Calculations on Mg4Au2Zn in R-3m, #166 with r2SCAN yield a shear modulus of 27.9 GPa, a Young's modulus of 73.7 GPa, a Poisson ratio of 0.32, a density of 6.96 g/cm³, a hydrostatic bulk modulus of 69.1 GPa and a universal anisotropy index of 1.3. Calculations on LaY2Cu2Ga2 in R-3m, #166 with r2SCAN yield a shear modulus of 35.3 GPa, a Young's modulus of 89.1 GPa, a Poisson ratio of 0.26, a density of 6.09 g/cm³, a hydrostatic bulk modulus of 58.6 GPa and a universal anisotropy index of 0.83. Calculations on MoSi2-type TaNi2 with r2SCAN yield a shear modulus of 86.4 GPa, a Young's modulus of 231 GPa, a Poisson ratio of 0.34, a density of 12.8 g/cm³, a hydrostatic bulk modulus of 235 GPa and a universal anisotropy index of 1.5. With r2SCAN, we obtain for La2Ni4AlSi in P-3m1, #164 a shear modulus of 31.3 GPa, a Young's modulus of 84.9 GPa, a Poisson ratio of 0.36, a density of 6.56 g/cm³, a hydrostatic bulk modulus of 98.2 GPa and a universal anisotropy index of 1.2. With r2SCAN, we obtain for NaPr2RuO6 in P21/c, #14 a shear modulus of 59.7 GPa, a Young's modulus of 154 GPa, a Poisson ratio of 0.29, a density of 6.36 g/cm³, a hydrostatic bulk modulus of 123 GPa and a universal anisotropy index of 0.25. Calculations on BaIr2AsP in I4mm with r2SCAN yield a shear modulus of 52.0 GPa, a Young's modulus of 133 GPa, a Poisson ratio of 0.28, a density of 10 g/cm³, a hydrostatic bulk modulus of 94.1 GPa and a universal anisotropy index of 1.5. With r2SCAN, we obtain for LiMgAuSn in F-43m, #216 a shear modulus of 20.0 GPa, a Young's modulus of 54.9 GPa, a Poisson ratio of 0.37, a density of 7.92 g/cm³, a hydrostatic bulk modulus of 70.7 GPa and a universal anisotropy index of 12. Calculations on TiNbO4 in I41md, #109 with r2SCAN+U yield a shear modulus of 92.6 GPa, a Young's modulus of 242 GPa, a Poisson ratio of 0.30, a density of 4.97 g/cm³, a hydrostatic bulk modulus of 205 GPa and a universal anisotropy index of 1.4.